Computed values

At the PBEsol on HSE06 geometries level, the S-C pair (SN–CN) in c-BN (charge +1, spin 1/2, about Cs symmetry, nucleus: C with 4 B at 1.57 to 1.70 Å, part of the defect and with the most spin) shows an isotropic ¹³C hyperfine coupling a of 13.1 MHz, an axial ¹³C hyperfine coupling b (A∥ = a + 2b) of 30.6 MHz and a net spin on the atom (in its Voronoi cell) of 0.262 electrons.
According to r2SCAN on HSE06 geometries, the H-Be pair ($\mathrm{H_{i}}$–$\mathrm{Be_{C}}$) in C [Fd$\bar{3}$m] (charge 0, spin 1/2, about Cs symmetry, nucleus: C with 1 H at 1.10 Å, 3 C at 1.52 to 1.54 Å and 1 Be at 1.87 Å, 2.75 Å from the atom with the most spin) (remark: probably depends on the cell's size; in a test radical the isotropic part was over 25% off the all-electron value) has an isotropic ¹³C hyperfine coupling a of 6.05 MHz and an axial ¹³C hyperfine coupling b (A∥ = a + 2b) of 5.08 MHz.
At the HSE06 level, substitutional Be on the Si site (BeSi) in 4H-SiC (4H polytype, charge -1, spin 1/2, on the hexagonal site of Si, about Cs symmetry, nucleus: C with 4 Si at 1.89 to 1.90 Å, 2.95 Å from the atom with the most spin, mean of 2 alike) shows an isotropic ¹³C hyperfine coupling a of 12.7 MHz, an axial ¹³C hyperfine coupling b (A∥ = a + 2b) of 5.51 MHz, a net spin on the atom (in its Voronoi cell) of 0.049 electrons, a net s spin on the atom (in its PAW sphere) of 0.003 electrons and a net p spin on the atom (in its PAW sphere) of 0.029 electrons.
According to r2SCAN on HSE06 geometries, the C-B pair (CN–BAl) in AlN (charge +2, spin 1/2, about Cs symmetry, nucleus: C with 1 N at 1.53 Å, 1 B at 1.54 Å and 2 Al at 2.33 Å, part of the defect and with the most spin) (remark: in a test radical the isotropic part was over 25% off the all-electron value) has an isotropic ¹³C hyperfine coupling a of 129 MHz and an axial ¹³C hyperfine coupling b (A∥ = a + 2b) of 61.8 MHz.
According to HSE06, C on Al's site next to Ca on Al's site in alpha-Al2O3 [R-3c] (charge +1, spin 1/2, about C1 symmetry, nucleus: C with 3 O at 1.28 to 1.30 Å, part of the defect, 2.71 Å from the atom with the most spin) (remark: a lower, rearranged state exists) has an isotropic ¹³C hyperfine coupling a of 0.08 MHz, an axial ¹³C hyperfine coupling b (A∥ = a + 2b) of 0.75 MHz and a net spin on the atom (in its Voronoi cell) of -0.001 electrons.
At the HSE06 level, the C-C pair (CO–CO) in HfZrO$_{4}$ [Pc] (polar orthorhombic phase, Hf and Zr in alternate (001) planes, charge +1, spin 1/2, on the O site with 2 Hf and 2 Zr at a mean 2.19 Å and the O site with 2 Hf and 2 Zr at a mean 2.19 Å, about C1 symmetry, nucleus: C with 1 C at 1.30 Å, 2 Zr at 2.24 to 2.28 Å and 2 Hf at 2.43 to 2.62 Å, part of the defect and with the most spin) (remark: this charge is never the stable one) shows an isotropic ¹³C hyperfine coupling a of 2.70 MHz, an axial ¹³C hyperfine coupling b (A∥ = a + 2b) of 25.7 MHz, a net spin on the atom (in its Voronoi cell) of 0.283 electrons, a net s spin on the atom (in its PAW sphere) of 0.005 electrons and a net p spin on the atom (in its PAW sphere) of 0.128 electrons.
At the PBEsol on HSE06 geometries level, the Zr-C pair (ZrHf–CO) in monoclinic HfO$_{2}$ (charge -1, spin 1/2, on the O site with 4 Hf at a mean 2.20 Å, about C1 symmetry, nucleus: C with 3 Hf at 2.15 to 2.27 Å and 1 Zr at 2.18 Å, part of the defect and with the most spin) (remark: this charge is never the stable one) shows an isotropic ¹³C hyperfine coupling a of 27.4 MHz, an axial ¹³C hyperfine coupling b (A∥ = a + 2b) of 53.5 MHz and a net spin on the atom (in its Voronoi cell) of 0.640 electrons.